Calculated properties

Ca₆Te₂Se₃ in C2/m, no. 12 by mBJ (remark: doubtful) -> mean electron effective mass 0.69 electron masses
ZnK₂GeO₄ in I4̄, no. 82 by BLYP+U -> mean electron effective mass 0.40 electron masses
HfY₂MgO₆ in R3̄, no. 148 by HSE06 -> mean electron effective mass 0.60 electron masses
AgNaTe in P6₃/mmc, no. 194 by MVS -> mean electron effective mass 0.16 electron masses
NbCa₃N₃ in Cmcm, no. 63 by r2SCAN (remark: doubtful) -> mean electron effective mass 0.79 electron masses
CdLiAs in P6₃mc, no. 186 by r2SCAN (remark: doubtful: the gap is so narrow that the bands may be inverted) -> mean electron effective mass 0.03 electron masses
BiLi₂NaBr₆ in R3, no. 146 by r2SCAN -> mean electron effective mass 1.01 electron masses
HfAg₂Cs₂Se₂S₂ in C2, no. 5 by rev-vdW-DF2 -> mean electron effective mass 0.33 electron masses
SnGa₂ZnN₄ in Pmm2, no. 25 by HSE06 -> mean electron effective mass 0.14 electron masses
HfKO₃ in C2/m, no. 12 by PBEsol (remark: doubtful) -> mean electron effective mass 2.32 electron masses
half-Heusler BiFeNb by PBEsol -> mean electron effective mass 0.33 electron masses
BiInRb₂I₆ in R3̄, no. 148 by PBEsol -> mean electron effective mass 0.18 electron masses
ScHBrI in P6₃mc, no. 186 by r²SCAN+rVV10 -> mean electron effective mass 1.35 electron masses
NbTaAg₂Cs₄Se₈ in F222, no. 22 by N12 -> mean electron effective mass 2.59 electron masses
BiAsTe₃ in Cm, no. 8 by LDA -> mean electron effective mass 0.14 electron masses
Pt₄Ge₄TeS₃ in R3, no. 146 by r2SCAN (remark: doubtful) -> mean electron effective mass 0.46 electron masses
Cd₃AsClI₂ in Pm, no. 6 by HSE12s -> mean electron effective mass 0.19 electron masses
Al₂Zn₂Se₅ in P3̄m1, no. 164 by TM -> mean electron effective mass 0.31 electron masses
AgCuY₂Se₄ in Cm, no. 8 by r2SCAN -> mean electron effective mass 0.91 electron masses
AlIn₂P₂As in I4̄m2, no. 119 by PBEsol -> mean electron effective mass 0.08 electron masses
SrCaZr2N4 in P4mm by r2SCAN (remark: doubtful) -> mean electron effective mass 0.37 electron masses
Rb4HI3 in Cmmm by PBEsol (remark: doubtful) -> mean electron effective mass 0.88 electron masses
Mg₂Ca₂Sr₂Sb₂AsP in Cm, no. 8 by HISS -> mean electron effective mass 0.31 electron masses
V₂ZrBaO₈ in P3̄m1, no. 164 by r2SCAN -> mean electron effective mass 1.13 electron masses